Computed values

Compound	Space group	System	Functional	Computed smallest direct gap [eV]
ScInAl2N4	P2/m	-2% biaxial strain in the (001) plane	DFT-PBE	1.826
CaZnO2	Cmmm	-	hybrid DFT (HSE06)	3.467
KAlTe<sub>2</sub>	I4/mcm	+2% equibiaxial strain in (001)	PBE0	3.165
HfSSe	Cm	-	PBE0	1.471